Task: estimate the r2SCAN+rVV10 result for Hf_Pt defect in a free-standing 1T-PtSe2 monolayer (remark: not checked against measurements).
Answer: formation energy when neutral (from hcp Hf and fcc Pt) -2.81 eV